When MoW3ReS9Te (Cm) is calculated with HSEsol (remark: doubtful: it includes the strain energy of another functional's geometry), the energy relative to the composition-weighted average of Mo₄ReS₉Te and W₄ReS₉Te in their Cm forms is 1.499 meV/atom.